Task: estimate the MACE-MPA-0 (machine-learned potential) result for the (010) surface of NiAg2Cu2Al5 (Cm) (4.1 Å film).
Answer: E_surf 1.00 J/m^2

Q: What does DFT-r2SCAN give for a (100) slab of In₂AlP₂Sb (I4mm) (slab thickness = 5.6 Å)?
A: The E_surf is 0.56 J/m^2.

Q: What does DFT-PBEsol give for a (010) slab of ordered Sn₀.₅Si₀.₅O₂ (Cmmm) (slab thickness = 6.4 Å)?
A: The E_surf is 1.07 J/m^2.

Task: estimate the DFT-PBEsol result for a (100) slab of TiPtSi₂ (Pmn2₁) (slab thickness = 8.0 Å).
Answer: E_surf 1.30 J/m^2

Task: estimate the DFT-PBE result for a (0001) slab of rhombohedral Sb (R3̄m) (slab thickness = 7.4 Å).
Answer: E_surf 0.16 J/m^2

Task: estimate the DFT-PBEsol result for a (100) slab of ordered Sn₀.₅Ge₀.₅O₂ (Cmmm) (slab thickness = 9.7 Å).
Answer: E_surf 1.24 J/m^2

Q: What does DFT (LDA) give for a (110) slab of cubic CdTe (slab thickness = 11.7 Å)?
A: The E_surf is 0.34 J/m^2.

Q: What does PET-OMAD-S (machine-learned potential) give for the (11-20) surface of Ga2PSb (P3m1) (4.1 Å film)?
A: The E_surf is 0.46 J/m^2.

Task: estimate the DFT-PBEsol result for a (100) slab of orthorhombic NiGe (Pnma) (slab thickness = 10.7 Å).
Answer: E_surf 2.03 J/m^2

Q: What does PET-OMat-S (machine-learned potential) give for a (110) slab of PtNiSi₂ (P4mm) (slab thickness = 4.6 Å) (remark: doubtful: the cells may differ in a second way, such as a distortion that only some of them made, so their differences needn't come from the stated change)?
A: The E_surf is 0.70 J/m^2.

Q: What does DFT-PBEsol give for the (010) surface of ScAl5N6 (C2/m) (4.4 Å film)?
A: The E_surf is 3.84 J/m^2.

Task: estimate the DFT-r2SCAN result for a (101̄0) slab of MoCrC₂ (P3̄m1) (slab thickness = 7.3 Å) (remark: doubtful: it includes the strain energy of another functional's geometry).
Answer: E_surf 2.28 J/m^2

Task: estimate the DFT-PBEsol result for the (010) surface of Y2Sc3N5 (Immm) (4.7 Å film).
Answer: E_surf 1.11 J/m^2

Q: What does rev-vdW-DF2 give for a (110) slab of chalcopyrite ZnSnP₂ (I4̄2d) (slab thickness = 6.0 Å) (remark: doubtful: it includes the strain energy of another functional's geometry)?
A: The E_surf is 0.89 J/m^2.

Task: estimate the DFT-PBE result for a (010) slab of ordered Hf₀.₅Ti₀.₅O₂ (P2₁/m) (slab thickness = 5.8 Å) (remark: doubtful: it includes the strain energy of another functional's geometry).
Answer: E_surf 0.36 J/m^2

Q: What does MACE-MPA-0 (machine-learned potential) give for a (010) slab of ordered In₀.₅Al₀.₅P (Cm) (slab thickness = 4.0 Å)?
A: The E_surf is 0.55 J/m^2.

Q: What does DFT-PBEsol give for the (111) surface of L12 TiZn3 (Pm-3m) (11.1 Å film)?
A: The E_surf is 1.65 J/m^2.

Task: estimate the PBE+D3(BJ) result for a (100) slab of ordered Ge₀.₅Si₀.₅O₂ (Pmn2₁) (slab thickness = 4.2 Å) (remark: doubtful: it includes the strain energy of another functional's geometry).
Answer: E_surf 2.37 J/m^2

Task: estimate the MACE-MPA-0 (machine-learned potential) result for a (110) slab of MnFePtNi (P4mm) (slab thickness = 7.6 Å).
Answer: E_surf 1.93 J/m^2

Q: What does DFT-r2SCAN give for a (001) slab of In (I4/mmm) (slab thickness = 11.3 Å) (remark: doubtful: the k-mesh, or the interpolation on it, may be too coarse)?
A: The E_surf is 0.42 J/m^2.
Experiment gives In (I4/mmm) a mean surface energy of 0.674 J/m² (high temperature, near melting point).

Q: What does WC give for a (100) slab of Mg₃F₂Br₄ (I4/mmm) (slab thickness = 3.9 Å) (remark: doubtful: it includes the strain energy of another functional's geometry)?
A: The E_surf is 0.30 J/m^2.

Task: estimate the DFT-r2SCAN result for a (110) slab of ordered PbSe₀.₅Te₀.₅ (P4mm) (slab thickness = 9.5 Å).
Answer: E_surf 0.23 J/m^2

Task: estimate the WC result for a (111) slab of L12 Cu₃Pt (slab thickness = 6.4 Å) (remark: doubtful: it includes the strain energy of another functional's geometry).
Answer: E_surf 1.70 J/m^2

Q: What does DFT-PBE give for a (010) slab of VSi (Amm2) (slab thickness = 10.5 Å)?
A: The E_surf is 2.11 J/m^2.

Task: estimate the DFT-PBEsol result for a (112̄0) slab of LaLuO₃ (P3m1) (slab thickness = 3.8 Å) (remark: doubtful: it includes the strain energy of another functional's geometry).
Answer: E_surf 1.00 J/m^2

Q: What does SevenNet-0 (machine-learned potential) give for a (110) slab of L10 PtNi (P4/mmm) (slab thickness = 5.7 Å)?
A: The E_surf is 2.20 J/m^2.

Q: What does revPBE give for a (100) slab of MnP-type NiSi (Pnma) (slab thickness = 13.0 Å) (remark: doubtful: it includes the strain energy of another functional's geometry)?
A: The E_surf is 1.95 J/m^2.

Task: estimate the MACE-MPA-0 (machine-learned potential) result for a (010) slab of orthorhombic Cd₂SnO₄ (slab thickness = 14.9 Å).
Answer: E_surf 0.83 J/m^2

Task: estimate the vdW-DF2 result for a (110) slab of rock-salt TiC (Fm3̄m) (slab thickness = 6.1 Å) (remark: doubtful: it includes the strain energy of another functional's geometry).
Answer: E_surf 3.22 J/m^2
In the lab, TiC (Fm-3m) shows a mean surface energy of 1.19 J/m² (polycrystal).

Q: What does Tersoff (force field) give for the (11-20) surface of wurtzite BeO (P63mc) (5.4 Å film)?
A: The E_surf is 0.87 J/m^2.

Q: What does DFT-PBEsol give for a (100) slab of CoNiSi₂ (P2₁) (slab thickness = 4.4 Å)?
A: The E_surf is 1.61 J/m^2.

Task: estimate the DFT-PBEsol result for the (010) surface of PtNiGeSi (Pmc21) (5.9 Å film).
Answer: E_surf 1.96 J/m^2